Calculated properties

## isolated slab with 4 metal-atom layers built from bulk ferroelectric Pca21 HfO2 in the (100) orientation, polar axis along c, 2 H2O adsorbed on each surface per 25 Å² cell
HSE06 on r2SCAN+rVV10 geometries results
remark: the same calculation in r2SCAN+rVV10 missed its lab check
surface energy per unit area (mean of both faces, relative to the crystal and free H2O at 0 K): 0.0 J/m2

## free-standing (111)-cut slab of CaF₂-type CeO2 (Fm-3m) containing 5 cation planes, clean slab with optimized in-plane lattice vectors, areas as cleaved
LDA on r2SCAN+rVV10 geometries results
remark: not checked against measurements
surface energy per unit area (mean of both faces): 0.9 J/m2
energy relative to bulk cubic fluorite (Fm-3m): 282.2 meV per cation
abs. face-to-face vacuum-level offset: 0.01 eV